Simulation summary

formula & symmetry & case & functional & remark & result \\
\hline
alpha-Al2O3 & #167 & substitutional vanadium on the Al site, total magnetization (μB): 0 for q = +2, 1 for q = +1 & DD-r²SCAN & such values missed their lab check & free-to-bound emission linewidth at 0 K (electron capture in charge state +2) 0.81 eV \\
zircon (ZrSiO4) & - & substitutional P on the Si site, net magnetization 1 μB (q = -2), 0 μB (q = -3), metastable geometry for q = -3 & DD-r²SCAN & one charge is never the lowest (negative U); a lower electronic state was found; such values missed their lab check & free-to-bound emission linewidth at 0 K (hole capture in charge state -3) 0.57 eV \\
diamond cubic Si & - & Bi–Sb defect pair (Bi_Si–Sb_Si), total magnetization (μB): 0 for q = +2, 1 for q = +1 & r2SCAN meta-GGA & the pair isn't bound at some charges; depends on the cell's size; such values missed their lab check & free-to-bound emission linewidth at 0 K (electron capture in charge state +2) 0.04 eV; free-to-bound emission linewidth at 0 K (hole capture in charge state +1) 0.05 eV \\
beta-Si3N4 & #176 & Al–Si defect pair (Al_Si–Si_N), nitrogen site having 3 silicon neighbours, mean distance 1.73 Å, excess of spin-up over spin-down worth 1 μB at charge +3 and 0 μB at charge +2, charge +2 relaxed to a metastable form & DD-r²SCAN & one charge is never the lowest (negative U); such values missed their lab check & free-to-bound emission linewidth at 0 K (electron capture in charge state +3) 0.68 eV \\
beta-SiC & - & Si-on-C antisite, total magnetization (μB): 1 for q = +1, 0 for q = 0 & HISS & such values missed their lab check & free-to-bound emission linewidth at 0 K (electron capture in charge state +1) 0.46 eV \\
zinc-blende GaAs & - & substitutional Sb on the Ga site, total magnetization (μB): 1 for q = +1, 0 for q = 0 & DD-r²SCAN & such values missed their lab check & free-to-bound emission linewidth at 0 K (electron capture in charge state +1) 0.09 eV; free-to-bound emission linewidth at 0 K (hole capture in charge state 0) 0.11 eV \\
MgO & Fm-3m & Pt on Mg's site, net spin 0 μB at charge +2 and 1 μB at charge +1 & HSE06 hybrid DFT & such values missed their lab check & free-to-bound emission linewidth at 0 K (hole capture in charge state +1) 0.77 eV \\
m-HfO2 & - & Ti–vacancy defect pair (Ti_Hf–V_O), oxygen site having 3 hafnium neighbours, mean distance 2.08 Å, excess of spin-up over spin-down worth 0 μB at charge +2 and 1 μB at charge +1 & HISS & the host also self-traps holes; such values missed their lab check & free-to-bound emission linewidth at 0 K (hole capture in charge state +1) 0.60 eV \\